Calculated properties

1. rhombohedral BaTiO3 (R3m), Pd on Ti's site: r2SCAN with HSE06 band edges (remark: a charge may not be stable) zero-phonon line (ZPL) for hole capture at q = -1 2.08 eV, Franck–Condon shift for hole capture at charge -1 0.84 eV, mean phonon energy ħω for hole capture at q = -1 68 meV, lower bound on the electron–phonon coupling strength (Huang–Rhys S) for hole capture at defect charge -1 12.4, crossing-point barrier for nonradiative multiphonon hole capture by the center in charge state -1 0.46 eV, luminescence band width at 300 K for capture of a hole by the defect with charge -1 0.60 eV
2. the reaction CoCl2* → CoCl* + Cl* on Al/Co-terminated CoAl(110) precovered with 3.3 CH3CH(CH2)CH3 per nm², 0.91 nm² cell: rev-vdW-DF2 (remark: this method puts whole depositions too far uphill) ΔE of reaction with adsorbates at infinite separation -1.04 eV
3. thermal ALD of ZrSi2 on Si-terminated ZrSi2(021) (axes c < a < b) from ZrCp2Cl2, then SiH4, then H2, doses: 10 Pa for 2 s then 100 Pa for 10 s then 100 Pa for 10 s, with 5 s purges: a mean-field microkinetic model on rev-vdW-DF2 (worse than guessing on published processes) (remark: this model missed its lab check; the model has no sink for the precursor's carbon, so any that stays limits growth; self-limited growth, with solid SiC favoured) net Si gain per ALD cycle at a substrate temperature of 400 °C 0.56 atoms/nm², net Zr gain per ALD cycle at a substrate temperature of 400 °C 0.28 atoms/nm²
4. amorphous In-Ga oxide (In:Ga = 3:1), O atom (bonded to 3 In; to 4 In without the defect; 1.98 Å from the defect) at an O vacancy (charge +2; the missing O was bonded to 3 In; nearest metals In at 2.2 Å, In at 2.3 Å, In at 2.4 Å, Ga at 3.6 Å and Ga at 3.8 Å): LAK on r2SCAN geometries (remark: such values missed their lab check; a learned potential made the glass; includes a lasting rearrangement of the glass) C_Q(¹⁷O) 5.97 MHz
5. O-deficient, Be-doped monoclinic HfO₂ (P21/c), 3.12% of cation sites holding Be and 1.56% of O sites empty for charge neutrality, clamped to the polar phase's (001) plane at 0% biaxial strain, in its own lowest orientation, one quasi-random Hf31BeO63 cell: DFT (LDA) (remark: not checked against measurements) total energy relative to the ferroelectric orthorhombic (Pca2_1) film -52.6 meV per formula unit
6. hydroxyl-terminated m-HfO₂(-111) with 2.3 terminal and 2.3 bridging OH groups per nm², etch step HF(g) → F (on 1 Hf) + H (on 1 O), with the surface's H-O formed, and O-H parted (HF splitting its H-F bond, starting over Hf and O), 1.31 nm² cell: RPBE//r2SCAN+rVV10 (remark: not checked against measurements) reaction energy ΔE_r from the isolated reactants to the product -1.17 eV
7. gaseous Mo(NtBu)2Br2, name: dibromobis(tert-butylimido)molybdenum: G0W0@ωB97X-D3(BJ)//ωB97X-D3(BJ) (remark: not checked against measurements) binding energy of occupied level 7 counted down from the HOMO, degenerate levels counted once 11.7 eV, binding energy of occupied level 8 counted down from the HOMO, degenerate levels counted once 11.9 eV, binding energy of occupied level 9 counted down from the HOMO, degenerate levels counted once 12.0 eV, binding energy of occupied level 10 counted down from the HOMO, degenerate levels counted once 12.3 eV, binding energy of occupied level 11 counted down from the HOMO, degenerate levels counted once 12.7 eV, binding energy of occupied level 12 counted down from the HOMO, degenerate levels counted once 13.3 eV
8. aqueous process yielding SiF₃(OP(O)(OH)₂) + SiF₃(OH) from SiF₃(OSiF₃) + H₃PO₄, undissociated molecules at 1 mol/L in pure water, no explicit solvent: LC-ωPBE-D3(BJ)/SMD//B3LYP-D4 (remark: checked against only a few measurements) Gibbs free energy change for the reaction at 25 °C 9.1 kJ/mol